1. α-cristobalite SiO2(101) with 4.9 single silanols per nm², reaction O-SiMe3* + AlMe2(OiPr) → O-AlMe(OiPr)* + SiMe4 (inhibitor's displacement; following O-H* + SiMe3(NMe2) → O-SiMe3* + HNMe2; the grafted Si is bonded to one O of the surface), 1.63 nm² cell: HSE06-D3(BJ)//r²SCAN+rVV10 (remark: not checked against measurements) adsorption energy before reaction (negative if bound) -1.60 eV, reaction energy (from the separated reactants to the separated products) -1.23 eV, reaction energy (from the separated reactants to the separated products, at the best site found) -1.50 eV, reaction energy (from the separated reactants to the adsorbed products, before desorption) -1.77 eV, desorption energy of the gaseous product 0.55 eV
2. Cl/Si(110), reaction Si2H6(g) + Cl* → SiH3* + SiH3Cl(g) (exchange with a surface group; the two bonds swap partners) at a surface Si atom, 1.25 nm² cell: r²SCAN+rVV10 (remark: not checked against measurements; includes the strain of a crowded layer) adsorption energy before reaction (negative if bound) -0.24 eV, reaction energy (from the separated reactants to the separated products) -0.25 eV